First-principles data

At the DFT-r2SCAN level, LiMgCuSn [No. 216] (in the unit cell of LiMgPtSn) shows a bulk resistivity at room temperature of 15 μΩ·cm.
According to DFT-HSE06, AgICl₆ [No. 225] has a computed direct band gap of 1.963 eV.
At the DFT-PBEsol level, In₂Al₅As₄Bi₃ [No. 160] (uniaxially strained by -1.6% along [11̄00]) shows an energy relative to the unstrained structure of 1.613 meV per atom and a uniaxial tensile stress (negative in compression) of -1.140 GPa.
At the DFT-PBEsol level, C2S [No. 11] shows a Hill shear modulus of 40.79 GPa, a Hill Young's modulus EH of 108.4 GPa, an energy per atom referenced to the Pnma structure of 38.10 meV per atom, a Poisson's ratio (Voigt–Reuss–Hill average) of 0.329 and a polycrystalline longitudinal elastic wave velocity vl of 7.127 km s⁻¹. In experiments on Ca2SiO4 (phase not stated), the Young's modulus is 140 GPa.